First-principles data

ZrHfSe4 [C2/m] was studied in r²SCAN+rVV10, where its average nearest-neighbor distance at the 6-coordinate Hf site equals 2.670 angstrom.
Within r²SCAN+D3(BJ), HfNbSe₄ [P2/m] is found to have an average nearest-neighbor distance at the 6-coordinate Hf site of 2.650 angstrom.
Within r2SCAN meta-GGA, HfReSn₂S₈ [C2/m] is found to have an average nearest-neighbor distance at the 6-coordinate Hf site of 2.548 angstrom.
Within r2SCAN meta-GGA, Mg₂Zn₂HfSnO₈ [C2/m] is found to have an average nearest-neighbor distance at the 6-coordinate Hf site of 2.085 angstrom.
Within r2SCAN meta-GGA, SnHfSi₂O₈ [C2/m] is found to have an average nearest-neighbor distance at the 6-coordinate Hf site of 2.046 angstrom.
Within r²SCAN+rVV10, Hf2TeSe4S2 [C2] is found to have an average nearest-neighbor distance at the 6-coordinate Hf site of 2.638 angstrom.
Within r²SCAN+D3(BJ), ZrTiHfS6 [Cm] is found to have an average nearest-neighbor distance at the 6-coordinate Hf site of 2.529 angstrom.
HfSnS₂Se₂ [Cm] was studied in r²SCAN+D3(BJ), where its average nearest-neighbor distance at the 6-coordinate Hf site equals 2.621 angstrom.